DFT results

compound; space group; case; method; remark; result
the gas-phase dissociation Sc(vinyl)Cl2 → ScCl2 + C2H3; -; -; B2GP-PLYP-D3(BJ)//ωB97X-D3(BJ); not checked against measurements; BDE at 0 K 3.70 eV
TiCl4 on AlN(0001) carrying F at a 3:4 ratio to the top Al atoms; -; non-dissociative adsorption, θ = 1.00 nm⁻²; ωB97M-V//r2SCAN+rVV10; "not checked against measurements; the slab has an unscreened polarization field; a bond of the surface opens"; adsorption energy E_ads (negative = exothermic) -2.61 eV
gaseous FeH2(CO); -; name: carbonyldihydridoiron; ωB97M-V//ωB97X-D3(BJ); a ground state's spin is unsure; "Fe(3d) character of the hole left by vertical ionisation 94 %; RMS radius of the vertically ionized orbital 1.0 Å"
gaseous TiF4(NHMe2); -; name: (dimethylamine)tetrafluorotitanium; PBE0-D3(BJ)//ωB97X-D3(BJ); not checked against measurements; "IE_v 10.90 eV; adiabatic IE to a weakly bound cationic complex of fragments 8.61 eV; E(neutral) − E(anion) with both at the neutral equilibrium geometry 0.31 eV; EA_ad 1.03 eV; vertical photodetachment energy of the anion 1.87 eV"
Si; -; scandium interstitial (Sc_i), charge +2, spin 1/2, about C3v symmetry, nucleus: Si with 4 Si at 2.33 to 2.48 Å and 1 Sc at 2.49 Å, 2.49 Å from the atom with the most spin; PBEsol on HSE06 geometries; the isotropic part lacks core polarization; "Si-29 contact hyperfine constant -78.5 MHz; ²⁹Si anisotropic hyperfine parameter b (with A∥ = a + 2b) -1.88 MHz"
amorphous gallium-zinc oxide (5:1 Ga:Zn); -; "metal with the most spin at an O vacancy holding one H (charge 0; with one electron trapped on metals)"; LAK on r2SCAN geometries; "not checked against measurements; a learned potential made the glass; the isotropic part lacks core polarization; such forms are almost never the stable ones; some sites may ionize in a larger cell; some sites aren't minima in HSE06"; "isotropic ⁶⁹Ga hyperfine coupling (mean over 21 sites where that is Ga) 2313 MHz; isotropic ⁶⁹Ga hyperfine coupling (lowest of 21 sites where that is Ga) 958 MHz; isotropic ⁶⁹Ga hyperfine coupling (highest of 21 sites where that is Ga) 5034 MHz; scatter (1σ) of the isotropic ⁶⁹Ga hyperfine coupling (over 21 sites where that is Ga) 1219 MHz; isotropic ⁶⁹Ga hyperfine coupling (mean over the 13 sites where it's bonded to 3 O) 2280 MHz; isotropic ⁶⁹Ga hyperfine coupling (mean over the 4 sites where it's bonded to 3 O and 1 H) 2224 MHz"
amorphous In-Ga-Zn-O (In:Ga:Zn = 2:2:1); -; O atom (bonded to 2 In and 1 Ga at 1.90 to 2.15 Å), sample 2, generated by quenching, no defect introduced; LAK on r2SCAN geometries; "such values missed their lab check; a learned potential made the glass"; electric quadrupole coupling constant C_Q of the O-17 nucleus 4.37 MHz
trigonal Al3Ni2; P-3m1; no deviation from stoichiometry; PBEsol + transition-state theory with r2SCAN vibrations; "the same calculation in r2SCAN missed its lab check on diffusion in compounds; leaves out a mechanism that could be faster; a lower path may exist"; "activation energy for net-transport (non-tracer) diffusion of Al in the basal plane at 300 °C 3.21 eV; log10 of the mass-transport (not tracer) diffusion coefficient of Al in cm²/s at 100 °C in the basal plane -45.1; log10 of the mass-transport (not tracer) diffusion coefficient of Al in cm²/s at 300 °C in the basal plane -29.9; log10 of the mass-transport (not tracer) diffusion coefficient of Al in cm²/s at 400 °C in the basal plane -25.7"
Al3Sc; Pm-3m; 0.2 at.% excess Sc; r2SCAN + transition-state theory with r2SCAN vibrations; "this method missed its lab check on diffusion in compounds; a lower path may exist"; "activation energy for net-transport (non-tracer) diffusion of whole formula units at 300 °C 1.93 eV; log10[Df.u. (cm² s⁻¹)] for net mass transport of complete formula units, not tracer diffusion, at 100 °C -29.9; log10[Df.u. (cm² s⁻¹)] for net mass transport of complete formula units, not tracer diffusion, at 300 °C -20.8; log10[Df.u. (cm² s⁻¹)] for net mass transport of complete formula units, not tracer diffusion, at 400 °C -18.2; pre-exponential term in the Arrhenius fit of the net-transport diffusivity of entire formula units (not a tracer diffusivity) 0.0002 cm²/s; formula-unit diffusion activation volume for net mass transport, not tracer diffusion 0.95 atomic volumes"
monoclinic ZrO2; P21/c; interstitial F; DD-RSH-CAM; "a lower state may be missing; a further charge may be stable; this method missed its lab check"; minimum stable charge q_min -1 e
HfO2(001) (monoclinic, fluorinated, bridging F: 7.6 nm⁻²); -; Cl atom (bonded to Hf of the surface) of reacted SiMe3Cl (split into C3H9Si (on O) and Cl (on Hf)), 0.95 nm⁻² coverage; r2SCAN+rVV10; "one of several forms of this termination; the surface is metastable, as it has a lower form; other products may be lower"; "chlorine–hafnium bond distance to the surface 2.42 Å; z coordinate relative to the highest non-hydrogen atom of the slab without adsorbate 1.2 Å"
gaseous Ni(CO)4; -; 10 Pa in 100 Pa of N2; unimolecular rate theory on r2SCAN-D4//PBE0-D3(BJ); the same calculation in ωB97M-V missed its lab check on main-group rates; "log10 of an upper bound on the total one-step unimolecular decomposition rate in s⁻¹ at 100 °C -1.5; log10 of an upper bound on the total one-step unimolecular decomposition rate in s⁻¹ at 200 °C 1.7; log10 of an upper bound on the total one-step unimolecular decomposition rate in s⁻¹ at 300 °C 3.6; log10 of an upper bound on the total one-step unimolecular decomposition rate in s⁻¹ at 400 °C 4.7; temperature at which the upper bound on the total single-step unimolecular decomposition rate constant reaches 0.01 s⁻¹ 90 °C"
cubic Cu; Fm-3m; H-N interstitial pair, pair at 5.07 Å in a cell of 108 lattice sites, no bridging host atoms, 6 Cu in the first shell of H, 6 in that of N; r2SCAN meta-GGA; not checked against measurements; Eb (positive if bound) -0.004 eV
Ru (0001), bare; -; "(cyclopentadienyl)tris(dimethylamido)hafnium adsorbed on a full inhibitor layer of diethyl sulfide (bound by Et2S → C2H5S* + C2H5*; 2.5 per nm²), less one molecule per cell,, 1.57 nm² supercell"; transition-state theory on r2SCAN+rVV10; "not checked against measurements; with estimated vibrations"; "Ea(molecular desorption, 250 °C) in the Arrhenius rate law 1.89 eV; log10 of the pre-exponential factor for molecular desorption in s⁻¹ at 250 °C 23.9; lg(k_des/s⁻¹), molecular desorption, T = 150 °C 1.3; lg(k_des/s⁻¹), molecular desorption, T = 250 °C 5.7; lg(k_des/s⁻¹), molecular desorption, T = 350 °C 8.6"
antipolar orthorhombic ZrO2 (space group Pbca) with substitutional calcium at 3.12% of cation sites, charge-compensating vacancies at 1.56% of O sites and uncompensated vacancies at another 1.56% of O sites; -; cell and ions relaxed to zero stress, single Zr31CaO62 SQS cell; r2SCAN meta-GGA; not checked against measurements; "shortest cell edge in the pseudocubic setting 5.048 Å; intermediate edge length of the pseudocubic cell 5.112 Å; length of the longest pseudocubic cell edge 5.269 Å"
bare α-quartz SiO2(0001), closed by siloxane bridges; -; "band of the rock of CH3 bonded to C (mixed with the C-C stretch of CH3 bonded to C; N-C stretch of CH2 bonded to C and N; the 3rd highest in wavenumber of 4 such; 3 modes per cell) at the reacting site after the step Hf(NEtMe)4 → Hf(NEtMe)3* + NEtMe*, cell area 1.4 nm²"; r2SCAN+rVV10; "such values missed their lab check in r2SCAN+rVV10; the product may have lower forms"; "intensity-weighted average harmonic wavenumber 885 1/cm; harmonic band position after H → D exchange 737 1/cm"
bare TiN(100); -; "reaction [C5H9O2]* + Ru(tmm)(CO)3 → [C5H9O2]Ru(tmm)(CO)2* + CO (Ru(tmm)(CO)3 = tricarbonyl(trimethylenemethane)ruthenium) at a full inhibitor layer of pivalic acid (bound by tBuCOOH → C5H9O2* + ½ H2; 3.9 per nm²), 1.78 nm² cell"; optB88-vdW//r2SCAN+rVV10; "not checked against measurements; from a constrained structure, not a true saddle; the reference layer relaxed to a lower form"; transition-state energy relative to the separated reactants 8.59 eV
NH2/NH-terminated amorphous Si3N4 (4.3 NH2/nm², 4.3 NH/nm²); -; "HfCl4 adsorbed on a full inhibitor layer of CF3COOH (bound by CF3COOH + NH2* → C2O2F3* + NH3; 3.4 per nm²), less one molecule per cell,, 1.16 nm² surface unit cell, gas-phase pressure of 10 Pa"; transition-state theory on rev-vdW-DF2//r2SCAN+rVV10; "not checked against measurements; one patch of a glass that a learned potential made; the slab has a lower form; with estimated vibrations"; common logarithm of the fraction of sites occupied by the intact molecule at equilibrium at 250 °C, disregarding reactions -6.3
Cl at the Σ13(431)[-111] symmetric tilt GB in bcc Mo; -; interstitial solute, areal density 3.95 nm⁻²; r2SCAN meta-GGA; -; "smallest distance between an chlorine atom and any molybdenum atom 2.39 Å; closest Cl-Cl approach 2.73 Å; QTAIM (Bader) atomic charge of the Cl solute -0.88 e; expansion normal to the boundary relative to the clean boundary 0.46 Å"
polar orthorhombic ZrO2 (space group 29) with a cation-site Ti fraction of 6.25%; -; film constrained in plane to the (001) net of the polar phase, biaxially strained by +2%, own lowest-energy orientation, alloy modeled by one Zr30Ti2O64 SQS; r2SCAN+rVV10; -; "volume/cation 34.45 Å³; mean in-plane stress (tensile positive) 5.1 GPa"
amorphous In-Ga-Zn-O (In:Ga:Zn = 5:1:6); -; "O atom (bonded to 1 In, 1 Ga and 2 Zn; 2.79 Å from the defect) at an O vacancy holding two H (charge 0; as two H on metals; the missing O was bonded to 3 In; nearest metals In at 2.0 Å, In at 2.4 Å, In at 2.5 Å, In at 2.6 Å and In at 3.1 Å)"; LAK on r2SCAN geometries; "such values missed their lab check; a learned potential made the glass; includes a lasting rearrangement of the glass"; electric quadrupole coupling constant C_Q of the O-17 nucleus -2.79 MHz
gaseous Sc(N(CH3)2)2Cl; -; -; ωB97X-D3(BJ); -; permanent electric dipole moment (μ) 3.28 D
cubic BaBi3; Pm-3m; cell and coordinates from the r²SCAN meta-GGA; r2SCAN + SOC + Boltzmann transport with a constant relaxation time; "the same calculation in r2SCAN missed its lab check on Hall coefficients for a constant mean free path; without dispersion, so weakly bound layers or chains may lie too far apart; the lattice has imaginary phonons at 295 K in one or more functionals"; ordinary low-field Hall coefficient RH at 295 K (negative for electrons) 4.57 ×10⁻¹⁰ m³/C
wurtzite AlN with Y on 16.7% of the cation sites; -; (0001) film at -1% biaxial strain, one quasi-random Al40Y8N48 cell; r2SCAN+rVV10; -; "theoretical density 3.776 g/cm^3; effective frequency of polar phonons polarised perpendicular to c 610 1/cm; effective polar phonon frequency for E ∥ c 533 1/cm"
gas-phase reaction [Hf(NMe2)4]2 → 2 Hf(NMe2)4; -; -; r2SCAN-D4//PBE0-D3(BJ); not checked against measurements; enthalpy change of dissociation at 298 K 50.0 kJ mol⁻¹
adsorbed AlCl3 on an isolated S-deficient MoS2 monolayer, one out of every 16 upper-face S atoms being absent; -; non-dissociative adsorption, θ = 0.72 nm⁻²; RPBE-D3//r2SCAN+rVV10; not checked against measurements; adsorption energy E_ads, with ½ E(Al2Cl6) as the adsorbate reference -0.34 eV
gas-phase reaction HfCpCl3 → HfCl3 + Cp; -; -; a collision-limit estimate on r2SCAN-D4//PBE0-D3(BJ); not checked against measurements; "log10(k∞,max/s⁻¹) at 200 °C -24.6; log10(k∞,max/s⁻¹) at 300 °C -16.7; log10(k∞,max/s⁻¹) at 400 °C -11.2"
isolated neutral Zr–Rh atom pair; -; lowest state found, head-on (180° c.m. scattering), c.m. energies; scalar-relativistic ωB97M-V; not checked against measurements; "closest-approach distance at 1000 eV 0.675 Å; closest-approach distance at 3000 eV 0.478 Å"
gas-phase reaction ScCp3 + HF → ScCp2F + CpH; -; -; PBE0-D3(BJ); -; "absolute value of the TS imaginary frequency 541 1/cm; transition-state F-H bond length (bond being broken) 1.117 Å; transition-state Sc-C bond length (bond being broken) 3.670 Å; TS C-H bond distance (bond being made) 1.489 Å; TS Sc-F bond distance (bond being made) 2.093 Å"
gaseous WF6; -; name: tungsten hexafluoride; ωB97M-V without VV10//ωB97X-D3(BJ); not checked against measurements; mean static electronic polarisability 6.86 Å³
the gas-phase dissociative electron attachment e⁻ + AlHPh → AlPh + H⁻; -; -; ωB97M-V//ωB97X-D3(BJ); not checked against measurements; Eth (thermochemical, 0 K) 1.07 eV
first transition state for cleavage of the Si-N bond in the silicon nitride cluster model SiH(OH)2-NHSiH3 by aqueous HF2⁻; -; "3 further explicit waters, etchant at 1 mol/L, associative path; at this point: Si-F forms"; ωB97M-V/SMD//B3LYP-D4; -; "Wiberg bond index (WBI) for the Si-N bond to the departing group 0.73; central Si atomic charge (IAO) 1.61 e; IAO charge q(N) of the leaving atom -1.18 e; WBI(Si–F, forming) 0.15"